Calculated properties

| Compound | Case | Theory | Remark | Result |
|---|---|---|---|---|
| HF-treated Si(111) (starting termination of one H per top Si, uptake of 3.5 HF per nm²) | recoil ejection of F from the surface, kick along the outward normal to the F atom, which has 1 F-Si bond to the surface and lies 0.28 Å below the highest atom, 1.15 nm² cell at 0 K, one trajectory after a recoil of 4.66 eV, the departing fragment being the kicked atoms with any ligands that hung on them, less any that have broken away | r²SCAN molecular dynamics | may be off, as the trajectory didn't conserve energy well | restoring (binding) force on the ejecting fragment at 8.06 fs 3.08 eV/Å; restoring (binding) force on the ejecting fragment at 17.01 fs 3.97 eV/Å; restoring (binding) force on the ejecting fragment at 36.51 fs -0.07 eV/Å; restoring (binding) force on the ejecting fragment at 56.01 fs 3.32 eV/Å; restoring (binding) force on the ejecting fragment at 146.01 fs 2.38 eV/Å; restoring (binding) force on the ejecting fragment at 285.51 fs 0.75 eV/Å |
| CF2 + bare rutile GeO2(110) system | associative (non-dissociative) adsorption at 0.93 nm⁻² | r²SCAN+rVV10 | - | min. d(C–Ge), adsorbate C to surface Ge 2.06 angstrom; min. d(C–O), adsorbate C to surface O 1.45 angstrom; largest adsorption-induced change in C-F bond length 0.033 angstrom |
| the reaction BHOC(CH3)(CHC(CH3)(O))* → BOC(CH3)(CHC(CH3)(O))* + H* on Ir(100) | - | harmonic transition-state theory on rev-vdW-DF2 | this method missed its lab check on barriers; the saddle is mainly another motion than the bond's breaking | lg(k_fwd/s⁻¹) at 200 °C 12.3; lg(k_fwd/s⁻¹) at 300 °C 12.4; lg(k_fwd/s⁻¹) at 400 °C 12.5; log10 k_b (s⁻¹ per site, unit coverages) at 300 °C 2.8 |
| reaction SiH4* → SiH3* + H* on Si-terminated MnP-type RhSi(011) (axes b < a < c) precovered with 4.4 PF3 per nm² | surface cell area 1.58 nm² | harmonic transition-state theory on rev-vdW-DF2 | this method missed its lab check on clean surfaces' barriers; an adsorbed state may be short-lived; it may split as it lands; no saddle was found on the path | lg(k_fwd/s⁻¹) at 200 °C 11.3; lg(k_fwd/s⁻¹) at 300 °C 11.4; lg(k_fwd/s⁻¹) at 400 °C 11.4 |